First-principles data

Crystal; Space group; Theory; Colour parameter L*; CIELAB a*; CIELAB b*; CIELAB chroma C*
NiCu3; R-3m; r2SCAN meta-GGA; 85; 0.00; 6; 6